Simulation summary

Hf12La5BaN18 (C2/m) | r²SCAN | density: 10.99 g/cm³ | energy above competing phases: 18 meV/atom | cohesive energy: 6.92 eV/atom | states at Fermi level: 0.25 per eV per atom